Calculated properties

compound  space group  system  theory  computed band gap [eV]
CsRbAgSb  Ama2  +3% (001) biaxial strain  evGW@r2SCAN  2.2
ordered Sr<sub>0.5</sub>Ca<sub>0.5</sub>Se<sub>0.5</sub>Te<sub>0.5</sub>  R3m  -  HSE06  2.5
Ga<sub>3</sub>P<sub>2</sub>As  P3m1  +1.5% (0001) biaxial strain  r2SCAN  1.4
PtCu<sub>2</sub>Al  Pmm2  -  HISS  0.0